PBEsol gives Sn3GeC4 [P-43m] a formation energy of 0.69 eV/atom.